First-principles data

orthorhombic HFeS2 (space group No. 63) was studied in PBEsol (remark: doubtful), where its DOS within ~0.2 eV of EF equals 0.742 states/eV per atom.
trigonal GaInBN3 (space group No. 156) was studied in HSE06, where its theoretical VBM–CBM gap equals 1.8 eV.